Formula; Space group; Theory; Remark; Result; experimental value
Sc5Mg4Au; P4/mmm; DFT (r2SCAN); -; "minimum Sc–Au interatomic distance 2.95 Å; minimum Sc–Mg interatomic distance 3.08 Å"; -
Ca7CuPt2O12; C2; hybrid DFT (HSE06); -; "calculated direct band gap 3.18 eV; calculated SOC-corrected band gap 3.11 eV"; -
Pd4Ga; Fdd2; DFT (r2SCAN); -; "imaginary dielectric function ε2 (interband only) at 0.5 eV 86; imaginary dielectric function ε2 (interband only) at 0.75 eV 57; imaginary dielectric function ε2 (interband only) at 1 eV 41; imaginary dielectric function ε2 (interband only) at 1.25 eV 33; imaginary dielectric function ε2 (interband only) at 1.5 eV 28; imaginary dielectric function ε2 (interband only) at 2 eV 21"; -
Ba5AgAu4; P4/mmm; DFT (r2SCAN); -; bulk modulus K 34 GPa; -
RbMnPS4; I4/mcm; r2SCAN+rVV10; -; "electron effective mass for density of states calculations 1.7 m₀; Nc at 300 K 5.4e+19 cm^-3; ΔE to next CB (same spin) 0.02 eV; hole effective mass 9.7 m₀; valence band DOS mass 11 m₀; valence-band effective DOS at 300 K 9.4e+20 cm^-3"; -
Y2CoIrSi4; Amm2; DFT (r2SCAN); metallic, and in good metals electrons carry most of the heat; "Pugh's ratio B/G 2.41; compressional wave velocity 5.65 km s⁻¹; transverse sound velocity 2.92 km s⁻¹; average acoustic velocity 3.27 km s⁻¹; θ_Debye 378 K; minimum lattice thermal conductivity 0.97 W/m-K"; -
Cs5OsO6; C2/m; DFT (r2SCAN); -; "mean atoms-in-molecules (AIM) basin volume for Cs 32.8 Å^3; mean atoms-in-molecules (AIM) basin volume for Os 9.8 Å^3; mean atoms-in-molecules (AIM) basin volume for O 15.0 Å^3"; -
Ca2Mg5Si8O22F2; C2/m; DFT (r2SCAN); -; "occupation n_3p per Si atom 0.9; VBM-referenced center of mass of the occupied Si 3p partial DOS -4.52 eV; occupation n_2p per O atom 5.3; VBM-referenced center of mass of the occupied O 2p partial DOS -2.64 eV; occupation n_2p per F atom 5.8; VBM-referenced center of mass of the occupied F 2p partial DOS -3.38 eV"; -
Pd2ZrIn; P6_3/mmc; DFT (r2SCAN); -; "free-carrier plasma frequency 4.57 eV; root-mean-square Fermi velocity 4.95 ×10⁵ m/s; ρλ 12.3 ×10⁻¹⁶ Ω m²; smallest intraband plasma frequency 4.14 eV; plasma frequency along the direction where it is highest 4.78 eV; resistivity–mean free path product along the best axis 11.6 ×10⁻¹⁶ Ω m²"; -
BaCaB2O5; P2_1/c; DFT (r2SCAN); -; ρ 3.74 g/cm3; density = 3.759 g/cm³ (single crystal, calculated from X-ray cell, X-ray diffraction)
Eu2BrClF2; P4mm; DFT (r2SCAN); -; net magnetization 1.32 T; -
RbRu2O8; R-3m; DFT (r2SCAN); -; "net magnetization 0.061 T; spin polarization of the density of states at the Fermi level 100 %"; -